ordered In0.25Al0.75As (P-43m, no. 215), Ta(Al), chemically ordered alloy by DD-RSH-CAM → shortest Ta–As separation, defect charge +2 2.48 Å, Ta off-site displacement, q = +2 0.02 Å, shortest Ta–As separation, defect charge +1 2.51 Å, Ta off-site displacement, q = +1 0.01 Å, shortest Ta–As separation, defect charge 0 2.54 Å, Ta off-site displacement, q = 0 0.01 Å